Simulation summary

| formula | case | theory | remark | result |
|---|---|---|---|---|
| Ruddlesden-Popper Sr4Ti3O10 with 4 Ba for Sr in 2 formula units | lowest arrangement found, stress-free, space group I4/mmm, the ideal Ruddlesden-Popper cell's axes a ≤ b | LDA | not checked against measurements | lattice constant a 3.906 Å; lattice constant b 3.906 Å; lattice constant c 28.058 Å; volume per formula unit 214.02 Å³; mean bond angle at the anions that join octahedra 179.6 degrees |
| Ba-substituted rocksalt SrO (8 Ba_Sr per 16-f.u. cell) | one quasirandom arrangement, vanishing stress tensor, sp. gr. P1, pseudocubic directions labeled so that a ≤ b ≤ c | LDA | not checked against measurements | lattice constant a 5.261 Å; lattice constant b 5.262 Å; lattice constant c 5.262 Å; volume per formula unit 36.42 Å³; largest deviation of a cell angle from 90° 0.2 degrees |